Computed values

Within PBEsol ΔSCF on r²SCAN+rVV10 geometries, a surface Mg atom (bonded to 5 O, and to F of the adsorbate; level with the adsorbate-free surface's top heavy atom) beside intact adsorbed hexafluoroacetylacetone (enol) on bare MgO(100) surface (adsorbate coverage of 0.71 per nm²) (remark: its lab check passed, but had no case like this; at best metastable, as a reacted form is lower; a bond of the surface opens) is found to have a core-level Mg 2p3/2 binding-energy shift (relative to the substrate's own line) of 0.98 eV.